## wurtzite InP (space group P63mc), (10-10) surface, 14.3 Å film
r²SCAN results
ionisation energy: 5.30 eV
lab value: InP (phase not stated): ionisation energy 5.69 eV (photothreshold)

## Mo2Se2STe, sheet
PBEsol results
remark: doubtful
ionisation energy: 4.96 eV

## rutile SnO₂ (space group #136), (001) surface plane, 8.0 Å slab
r²SCAN results
ionisation energy: 6.72 eV
lab value: SnO2 (P42/mnm): ionisation energy 8.6 eV

## zincblende AlN, (110) surface plane, 7.8 Å slab
PBE+D3(BJ) results
ionisation energy: 5.46 eV
lab value: AlN (P63mc): ionisation energy 9.5 eV (air-exposed epitaxial film, unchanged after sputter and anneal, synchrotron ARUPS)

## ordered Ge₀.₂₅Si₀.₇₅ (space group #160), (11-20) surface plane, film thickness: 7.8 Å, termination: H
r²SCAN results
ionisation energy: 4.80 eV

## MoSe₂, Se-site P (P_Se) in a sheet, 7.14% P doping
HSE03 results
ionisation energy: 5.60 eV

## rutile HfO2 (space group P42/mnm), (100) surface, 9.6 Å film
PBEsol results
ionisation energy: 7.73 eV

## AlYO₃ (space group #156), (11-20) surface plane, 5.0 Å slab
LDA results
ionisation energy: 6.38 eV

## CsHF2, (100) film, about 9 Å thick (on the ordered crystal's own axes), with Br for the outermost F
revPBE results
ionisation energy: 6.19 eV

## Cd₂Zn₂S₃Te (space group #156), (11-20) surface plane, 6.1 Å slab
r²SCAN results
ionisation energy: 5.78 eV

## theta-Al₂O₃, (100) surface plane, 17.4 Å slab
HSE06 results
ionisation energy: 8.13 eV

## zircon LuVO₄, (110) surface plane, 10.0 Å slab
HSE06 results
ionisation energy: 8.68 eV

## ordered ZnSe₀.₅Te₀.₅ (space group #156), (11-20) surface plane, 4.2 Å slab
LDA results
ionisation energy: 5.98 eV

## W₃Se₅S, sheet
PBEsol results
remark: doubtful
ionisation energy: 5.13 eV

## cinnabar-type CdTe (space group P3221), (10-10) surface, 13.3 Å film
PBE results
ionisation energy: 4.57 eV
lab value: CdTe (F-43m): ionisation energy 5.9 eV (photoemission threshold)

## monoclinic AlNbO₄, (100) surface plane, 5.8 Å slab
HSE06@PBE results
ionisation energy: 8.82 eV